First-principles data

Within HSE06 ΔSCF on r2SCAN geometries, an In atom (with a share of the trapped electrons; neighbours O at 2.28, 2.30, 2.30 and 2.45 Å; nearest metal Zn at 3.21 Å; 1.8 Å from the defect) at an O vacancy with one H 2.1 Å away (charge -1; as H on metal; the missing O was bonded to 3 In; the metals nearest to the vacant site are In at 1.8 Å, In at 2.1 Å, In at 2.5 Å, In at 3.7 Å and In at 3.7 Å) in amorphous oxide with a metal composition of In:Ga:Zn = 3:1:2 (remark: not checked against measurements; a learned potential made the glass; the structure isn't a minimum in HSE06; it may ionize in a larger cell; metals trap two of the electrons, and in HSE06 such forms are almost never as stable as charge +1; without the cell's charged background, about 0.2 eV higher per unit of positive charge) is found to have an In 3d binding energy relative to the average for indium in the defect-free film of -0.92 eV.

Within r2SCAN, copper in an interstitial position in anatase (titanium dioxide) (minimum-energy geometry along the jump path) (remark: not checked against measurements) is found to have a lowest eigenvalue of the elastic dipole tensor in charge state +1, with the Fermi level at the VBM (positive for lattice expansion) of 7.6 eV, a middle of the three eigenvalues of the elastic dipole P, charge state q = +1, Fermi level pinned at the VBM, P > 0 for expansion of 9.4 eV and a most positive principal value of the elastic dipole tensor for charge state +1, Fermi level pinned at the VBM (positive for an expansive defect) of 9.4 eV.

Within optB88-vdW//rev-vdW-DF2, Hf(N(CH3)2)Cp(NH) adsorbed on Hf/N-terminated HfN(100) (remark: the same calculation in rev-vdW-DF2 missed its lab check) is found to have an E_f (vs. Hf(s), CH4(g), NH3(g), H2(g)) of 2.40 eV.

Within optB88-vdW//rev-vdW-DF2, the reaction SiH2Cl2* → SiH2Cl* + Cl* on Si-terminated NbSi2(10-12) precovered with 16.9 Nb per nm² (1.53 nm² cell) (remark: the same calculation in rev-vdW-DF2 missed its lab check on clean surfaces' barriers; the surface itself rearranges; an adsorbed state may be short-lived; it may split as it lands; the layer has a lower arrangement that the search missed; the layer is metastable; further bonds break past the saddle) is found to have a reaction barrier measured from the adsorbed reactant of 0.01 eV.

A C atom (in C6H15O3Ti; bonded to H, O and 2 C; one of 2 alike) of the adsorbed product of the step O-Ti(OiPr)3* + H2O → O-Ti(OH)(OiPr)2* + iPrOH (earlier: Ti(OiPr)4 binds at O-H and loses OiPr as iPrOH) on amorphous Ta2O5 with a surface OH density of 4.7 nm⁻² (at a coverage of 0.79/nm²) was studied in PBEsol ΔSCF on r2SCAN+rVV10 geometries (remark: not checked against measurements; one small patch, and a learned potential made the glass; the surface is metastable, as it has a lower form; the product may have lower forms), where its core-level C 1s binding-energy shift (relative to C bonded to H, O and 2 C in gaseous Ti(OiPr)4) equals -0.95 eV.

Within r2SCAN+rVV10//rev-vdW-DF2, CH3CCHC(CH2)O on η2-CuAl(001) with mixed Al/Cu termination (cell axes ordered b < c < a) (remark: the same calculation in rev-vdW-DF2 missed its lab check) is found to have a formation energy referenced to gas-phase CH4, H2O and H2 of 4.49 eV.

The reaction OH(surface) + HBr(g) → Br(surface) + H2O(g) on hydroxyl-terminated cubic bixbyite Y2O3(111) carrying 3.1 bridging OH groups per nm², after 1.0 OH groups per nm² were each replaced by one Br (A = 1.94 nm² per surface cell) was studied in HSE06//r2SCAN+rVV10 (remark: not checked against measurements), where its average reaction energy from zero to this coverage equals -1.21 eV and its mean differential reaction energy over the coverage step from 0.5 per nm² to this coverage equals -1.19 eV.

Within r2SCAN, an O atom (bonded to 2 In and 1 Ga; 3.93 Å from the defect) at an O vacancy (charge +2; the missing O was bonded to 1 In and 2 Ga; nearest metals Ga at 1.8 Å, Ga at 2.3 Å, In at 2.5 Å, In at 3.1 Å and In at 3.4 Å) in a-In-Ga-O (cation ratio In:Ga = 1:1) (remark: such values missed their lab check; a learned potential made the glass) is found to have a ¹⁷O C_Q of 5.57 MHz and an electric field gradient asymmetry parameter of 0.24.

Within PBEsol, cation-codoped polar orthorhombic ZrO2 containing Mg (3.12% of cation sites) and Mo (3.12% of cation sites) (0 GPa, one Zr30MgMoO64 quasirandom supercell, spatially uniform +P to −P switching, cross-plane oxygen motion through Pbcm) (remark: not checked against measurements) is found to have a barrier height for polarization switching of 130.2 meV per formula unit, a ΔE(reversed − initial), same dopant site occupancy of -1.0 meV per formula unit and a Ps = ΔP/2 along the c axis of 67.9 μC/cm².

Within rev-vdW-DF2, an ordered monolayer of the aminosilane C16H34F3NSi (O-H* + R-SiMe2(NMe2) → O-SiMe2R* + HNMe2, R = 12,12,12-trifluorododecyl) on hydroxylated α-Al2O3(0001) surface with 15.3 bridging OH groups per nm² (2-molecule cell, 2.04 molecules/nm²) (remark: not checked against measurements) is found to have an average reaction energy per adsorbate (uncoated surface and gas as reference, negative = favourable) of -1.12 eV and an areal reaction energy ΔE/A (uncoated surface and gas as reference, ΔE < 0 favorable) of -2.3 eV/nm².

the vapor-phase conversion of SiF4 and SiCl(CH3)3 into SiClF3 and SiF(CH3)3 by exchange of ligands was studied in ωB97M-V//ωB97X-D3(BJ), where its κ_Eck at 100 °C for the highest-lying TS equals 1, its κ_Eck at 200 °C for the highest-lying TS equals 1, its κ_Eck at 300 °C for the highest-lying TS equals 1 and its κ_Eck at 400 °C for the highest-lying TS equals 1.

Within r2SCAN, a Zn atom (bonded to 4 O at 1.94 to 2.04 Å) in amorphous oxide with a metal composition of In:Ga:Zn = 3:2:1 (pristine, quenched model 3) (remark: such values missed their lab check; a learned potential made the glass) is found to have a ⁶⁷Zn NQCC (C_Q) of 9.1 MHz and an electric field gradient asymmetry parameter of 0.81.

Within PBEsol (partly with r2SCAN force constants) + T-matrix and Boltzmann transport, interstitial Co in 3C-SiC (space group F-43m) (charge -1, no free-carrier scattering, 1e20 defects/cm³) (remark: the same calculation in r2SCAN missed its lab check on dopants that give free carriers; the defect's scattering is probably a little low) is found to have an avg. phonon-defect relaxation rate 1/τ_def (f = 2 THz) of 0.54 ns⁻¹, an avg. phonon-defect relaxation rate 1/τ_def (f = 3 THz) of 4.1 ns⁻¹, an avg. phonon-defect relaxation rate 1/τ_def (f = 4 THz) of 27 ns⁻¹, an avg. phonon-defect relaxation rate 1/τ_def (f = 6 THz) of 280 ns⁻¹, an avg. phonon-defect relaxation rate 1/τ_def (f = 8 THz) of 100 ns⁻¹ and an avg. phonon-defect relaxation rate 1/τ_def (f = 12 THz) of 41 ns⁻¹.

Within r2SCAN+rVV10//rev-vdW-DF2, AlH3(N(CH3)3) adsorbed on Al-terminated γ-TiAl(110) precovered with 6.6 I per nm² (lateral cell area: 1.37 nm²) (remark: the same calculation in rev-vdW-DF2 missed its lab check on clean surfaces; the layer rearranges into a higher form than its reference, and a lower one may exist; it may split as it lands; may include a further rebuilding of the surface; the slab's lower magnetic state isn't used) is found to have an E_ads (negative if bound) of -1.33 eV.

a single Si adatom on the Zr(0001) surface was studied in transition-state theory on PBEsol (remark: the same calculation in r2SCAN+rVV10 missed its lab check on barriers), where its hopping rate per path in the easiest direction at 25 °C equals 5e+09 s⁻¹, its hopping rate per path in the easiest direction at 100 °C equals 2.1e+10 s⁻¹, its hopping rate per path in the easiest direction at 250 °C equals 1.1e+11 s⁻¹ and its hopping rate per path in the easiest direction at 400 °C equals 2.6e+11 s⁻¹.

An O atom (bonded to 1 In, 2 Ga and 1 Zn; to 1 In and 2 Ga without the defect; 3.35 Å from the defect) at an O vacancy (charge 0; the missing O was bonded to 1 In and 2 Zn; nearest metals Zn at 1.8 Å, In at 1.8 Å, Zn at 1.8 Å, In at 3.4 Å and In at 3.4 Å) in amorphous oxide with a metal composition of In:Ga:Zn = 1:3:2 was studied in LAK on r2SCAN geometries (remark: such values missed their lab check; a learned potential made the glass), where its ¹⁷O C_Q equals -3.19 MHz.

Within optB88-vdW//rev-vdW-DF2, the reaction SiH3CH3* → CH3* + SiH3* on Ni-terminated δ-Ni2Si(100) (axes b < a < c) precovered with 5.7 CO per nm² (1.05 nm² cell) (remark: the same calculation in rev-vdW-DF2 missed its lab check on clean surfaces' barriers; the layer rearranges into a higher form than its reference, and a lower one may exist; only an estimate, as no saddle converged) is found to have a reaction barrier measured from the adsorbed reactant of 1.91 eV, a transition-state energy relative to the separately adsorbed products of 1.51 eV and a saddle-point energy with respect to the gaseous reactant of 0.57 eV.

the scission of the Si–Si bond in the Si native oxide model cluster SiH(OSiH3)2-SiH3 by aqueous OH⁻ (3 added explicit waters, c(etchant) = 1 mol/L, along the associative path) was studied in ωB97M-V/SMD//B3LYP-D4 (remark: this method missed its lab check), where its activation free energy at 25 °C (largest rise from the reactants or any earlier minimum) equals 35.7 kJ/mol, its base-10 logarithm of the per-bond Eyring rate in s⁻¹ at 25 °C and an etchant concentration of 1 mol L⁻¹ equals 6.5 and its log10 k_Eyring (second order, per bond, k in L mol⁻¹ s⁻¹, dilute limit, 25 °C) equals 6.5.

A gain peak (mostly the C-H stretch of CH3 bonded to N) in the infrared difference spectrum (after less before, reacting groups only, field normal to the surface, 20 cm-1 line width) of the step SiMe3* → SiMe2* + Me* (earlier: SiMe3(NMe2) dissociates at its bond to NMe2) on bare Ir(111) (1.0 nm² cell) was studied in r2SCAN+rVV10 (remark: not checked against measurements; the product may have lower forms), where its IR intensity gained per cell (single-line equivalent at equal height) equals 6.7 km/mol.

Within HSE06, a near-interface V_N–F defect in the Al2O3/Al0.25Ga0.75N(0001) stack (4.0 Å deep in Al0.25Ga0.75N, interface 1, Ga-face (0001) Al0.25Ga0.75N/Al2O3) (remark: one site in one model; shallow levels aren't counted) is found to have a lowest-energy charge state with the Fermi level at the Al0.25Ga0.75N valence band edge of 2 e and an equilibrium charge state with EF at the conduction band edge of Al0.25Ga0.75N of 0.00 e.

The band of the Al-N stretch of NH2 bonded to Al and Hf (one mode per cell) at the reacting site after the step N-H* + Hf(NEtMe)4 → N-Hf(NEtMe)3* + HNEtMe on saturated AlN(10-10) with one Al–NH2 bond per topmost Al and one N–H bond per topmost N (A_cell = 0.9 nm²) was studied in r2SCAN+rVV10 (remark: noisy force constants; the product may have lower forms), where its share of the assigned vibration in the band equals 76 %.

Within rev-vdW-DF2, SiI* on Ni/Si-terminated NiSi(111) precovered with 13.0 O*/nm² (lateral cell area: 1.16 nm²) (remark: the surface itself rearranges; the layer rearranges into a lower form than its reference; an adsorbed state may be short-lived; the layer has a lower arrangement that the search missed; may include a further rebuilding of the surface) is found to have a shortest bond from adsorbate Si to surface Si of 2.32 Å, a minimum bond length from adsorbed-species silicon to surface nickel of 2.33 Å and an intramolecular Si–I bond length of the adsorbed species of 2.44 Å.

Within HSE06 on r2SCAN geometries, an O atom (bonded to 1 In and 2 Zn; 3.61 Å from the defect) at interstitial H (charge +1; as a hydroxyl; nearest metals Zn at 2.4 Å, Zn at 2.5 Å, Zn at 2.6 Å, Ga at 2.9 Å and Zn at 3.2 Å) in amorphous oxide with a metal composition of In:Ga:Zn = 2:1:3 (remark: such values missed their lab check; a learned potential made the glass; includes a lasting rearrangement of the glass) is found to have a ¹⁷O C_Q of -3.61 MHz.

Within r2SCAN+rVV10, an antiparallel bilayer of GaSe-type GaTe with its upper layer shifted 5/6 of the cell's long diagonal from AbbA AccA stacking (sites lettered from the bottom, anions in capitals, AbbA BaaB is at 1/3) (remark: not checked against measurements) is found to have a relative stacking energy (reference: AbbA BaaB) of 52.85 meV per unit cell and a d_int (distance between the layers' facing atomic planes) of 4.011 Å.

Within r2SCAN ΔSCF, the metal atom (of those within 4 Å) whose 1s level changes most at an O vacancy (charge +2) in amorphous In-Ga-Zn oxide (In:Ga:Zn = 1:4:1) (remark: not checked against measurements; a learned potential made the glass; some sites include a lasting rearrangement of the glass) is found to have a 1σ spread of the In 3d core-level binding-energy shift over 5 sites where that atom is In of 0.29 eV.

Within r2SCAN ΔSCF on r2SCAN+rVV10 geometries, a surface Hf atom (bonded to 7 O, and to F of the adsorbate; 3.8 Å below the adsorbate-free surface's top heavy atom) beside intact adsorbed F2 on amorphous HfO2 with 6.7 F per nm² (coverage 0.84 per nm²) (remark: its lab check passed, but had no case like this; one small patch, and a learned potential made the glass; the surface is metastable, as it has a lower form; partly dissociated, with a bond stretched by over 18%; at best metastable, as a reacted form is lower; less sure for a transition metal in a compound) is found to have a Hf 4f7/2 chemical shift referenced to the substrate's own Hf 4f7/2 line of 0.59 eV, a Hf 4f7/2 CLS in the initial-state approximation, relative to the substrate peak of 0.58 eV and a final-state contribution to the Hf 4f7/2 core-level shift relative to the substrate peak of 0.01 eV.

Within harmonic transition-state theory on RPBE//rev-vdW-DF2, the reaction Co(tmeda)Cl2* → Co(tmeda)Cl* + Cl* on Co(0001) (tmeda: tetramethylethylenediamine) (remark: a pose with a barely broken bond is lower; the path may not begin at the reactant's pose; it probably has a faster way to split; no saddle was found on the path; further bonds break past the saddle) is found to have a log10 of the site-normalized backward rate constant in s⁻¹ at unit coverages, 300 °C of 12.3.

Within r2SCAN+rVV10, polar orthorhombic (Pca21) ZrO2 with Nd on 6.25% of the cation sites and compensating vacancies on 1.56% of the O sites (on a (111) polar-phase template at -2% epitaxial strain, in its own energetically favored orientation, one Zr30Nd2O63 quasirandom configuration) is found to have an average AIM (Bader) charge of Nd of 2.21 e, an average AIM (Bader) charge of Zr of 2.68 e and an average AIM (Bader) charge of O of -1.35 e.

Within r2SCAN+rVV10, the reaction Sn-O + CH3OH → Sn-OCH3 + H-O of one molecule with one Sn-O bond in SnO2 glass (representative scissile bond of 2.13 Å, attacked Sn center 6-fold coordinated by O, departing O 3-fold by Sn, angled 99° and 105° from that bond) (remark: a learned potential made the glass; other bonds change too; the molecule falls apart with no barrier; the attacked bond doesn't fully break; includes a lasting rearrangement of the glass) is found to have a reaction-energy zero-point correction ΔZPE (free gas and pristine glass as reference) of 0.13 eV.

Within PBEsol ΔSCF on HSE06 geometries, an O atom (bonded to 3 Si at 1.73 to 1.84 Å; 4.6 Å from the defect's centre; 0.7 Å into the amorphous Si4O5N2 from the interface) at an O vacancy (charge +1; spin moment 1 μB; 4.7 Å into the amorphous Si4O5N2 from the interface) in a stack of Si4O5N2-on-silicon system with (001) substrate orientation (remark: atoms' shifts narrowly missed their lab check; one small model of the interface; atoms move off their sites; a bond of the stack has broken) is found to have a ΔE_init(O 1s) relative to the mean binding energy inside defect-free a-Si4O5N2 of 2.32 eV and an O 1s final-state shift, referenced to the mean peak position in the interior of the pristine amorphous Si4O5N2 of -0.88 eV.

Within ωB97M-V//r2SCAN+rVV10, the ligand transfer F* + SiCl2(CH3)2 → Cl* + SiFCl(CH3)2, which hands Cl to a top Ga atom (originally bonded to 3 F and 2 O) on fluorinated β-Ga2O3(010) with 11.6×10¹⁴ F/cm² (A = 1.37 nm² per surface cell) (remark: not checked against measurements; the ligand ends on another atom; the surface is metastable, as it has a lower form) is found to have a reaction energy from the strongest-bound state located to the separated products of 1.09 eV.

the aqueous cleavage of the B-O bond of B(OH)2-OSi(OH)3 (a cluster model of borosilicate glass) by acid hydrolysis with H3O⁺ (6 further explicit waters, etchant at 1 mol/L, an alternative to the lowest path found, associative path) was studied in LC-ωPBE-D3(BJ)/SMD//B3LYP-D4 (remark: this method missed its lab check; probably too high, as the hydronium must stay beside the bond), where its activation free energy at 25 °C (largest rise from the reactants or any earlier minimum) equals 55.2 kJ/mol.